Compound, Space group, Theory, Result
Ni2Ir, "Cmcm, #63", DFT-r2SCAN, largest atomic moment 0.80 μB; magnetisation 0.64 T; size of the spin polarisation at Fermi level 37 %; lead of parallel spins over the best other order 4 meV per magnetic atom
PbFCl-type BaHCl, -, QSGW with the vertex, band gap by QSGW with the vertex 5.86 eV; least direct gap by QSGW with the vertex 5.86 eV